First-principles data

At the r2SCAN+U level, V2WO8 (P2_12_12_1) shows a density of 4.40 g/cm³ and an energy above competing phases of 35 meV/atom.
According to r2SCAN+rVV10, the (101) CrO3 surface (Pnma) (no spin) has a surface energy of 0.21 J/m2.
According to r2SCAN meta-GGA, ordered Ga0.75Al0.25 (P4_2/mnm) has a volume of 20.5 Å³/atom.
At the r2SCAN meta-GGA level, the (211) TiTc2Si surface (Fm-3m) shows a work function of 4.25 eV.
At the r2SCAN+rVV10 level, BaInP2N5 (P2_12_12_1) shows a density of 5.10 g/cm³, an energy above competing phases of 38 meV/atom and a cohesive energy of 4.86 eV/atom.
At the r2SCAN meta-GGA level, ordered MgSn0.5Si0.5N2 (I-42m) shows a shear modulus of 87 GPa and a Young's modulus of 221 GPa.
According to PBEsol, with the gap widened to HSE06's, rutile GeO2 (P42/mnm) (carriers: electrons) has an electronic permittivity with the gap widened to HSE06's of 3.9 and a static permittivity with the gap widened to HSE06's of 14.0.
At the r2SCAN+rVV10 level, the (021) surface of CsW(O2)F5 (C2) shows a surface energy of 0.23 J/m2.